DFT results

When N on Si's site near the interface of SiO2 on Si0.75Ge0.25(001) strained to Si (2.4 Å into the Si0.75Ge0.25 from interface 1) is calculated with r²SCAN (remark: one site in one model; shallow levels aren't counted; includes a wider rearrangement of the stack), the stable charge state at the VBM of Si$_{0.75}$Ge$_{0.25}$ is 0.00 e and the stable charge state at the CBM of Si$_{0.75}$Ge$_{0.25}$ is -1 e.